According to PET-OMAD-S (machine-learned potential), a neutral Ti vacancy in TiP (space group Fm-3m) (32-atom cell, P-rich) has an E_f of 0.4 eV.